DFT results

rev-vdW-DF2 run on SiHCl2(a) → SiCl2(a) + H(a) on the Si-terminated (112) face of the tetragonal polymorph of MoSi2 finished: Si-H distance in the transition state (breaking bond) = 1.67 Å, magnitude of the transition state's imaginary frequency (rigid slab) = 49 cm-1, net Bader charge on the adsorbate in the transition state = -0.37 e, zero-point correction to the forward barrier = -0.06 eV
transition-state theory on rev-vdW-DF2//r²SCAN+rVV10 run on amorphous InGaZnO4 with 6.9×10¹⁴ OH/cm², tetrakis(dimethylamido)hafnium adsorbed on a full inhibitor layer of aniline (bound by aniline + OH* → C6H6N* + H2O; 4.3 per nm²), less one molecule per cell,, supercell area of 1.16 nm² (remark: not checked against measurements; one patch of a glass that a learned potential made; the slab has a lower form; with estimated vibrations) finished: Arrhenius activation energy of molecular desorption (250 °C) = 0.69 eV, log10 of the rate constant of molecular desorption in s⁻¹ (150 °C) = 10.8, log10 of the rate constant of molecular desorption in s⁻¹ (250 °C) = 12.4
LDA on r²SCAN+rVV10 geometries run on unsupported (10-10) slab of corundum-type α-Al2O3 (space group R-3c) containing 12 cation layers, indexed with a = 4.8 Å, b = 4.8 Å, c = 13.0 Å, clean slab biaxially strained by +2% (remark: not checked against measurements) finished: surface energy (mean of both faces, relative to the equally strained crystal) = 2.5 J/m2, energy relative to the bulk α (corundum, R-3c) phase without strain = 446.7 meV per cation, energy of the equally strained crystal that it was cut from relative to the bulk α (corundum, R-3c) phase without strain = 35.0 meV per cation, magnitude of the difference between its faces' vacuum levels = 0.00 eV
r2SCAN meta-GGA run on HfO2:Ce (Pca2₁, Ce on 6.25% of cation sites), film orientation (111), biaxial strain -1%, alloy model: one Hf30Ce2O64 SQS, domain state: single, tensor axes: 1 = long axis, 3 = P direction from the fluorite reference (remark: not checked against measurements) finished: piezoelectric constant e33 = -1.40 C/m², piezoelectric constant e31 = -1.54 C/m², piezoelectric constant e32 = -1.43 C/m², piezoelectric constant e15 = -0.19 C/m², piezoelectric constant e24 = 0.66 C/m²